DFT results

We ran HSE on rhombohedral KZnP (space group R-3m) and found that its theoretical band gap Eg is 1.3 eV.
We ran r²SCAN on triclinic Sr3MoO6 (space group P-1) and found that its mass per unit volume is 5.14 g cm⁻³, its formation energy ΔEcp relative to the most competing phases is 31 meV atom⁻¹ and its E_coh is 5.65 eV atom⁻¹.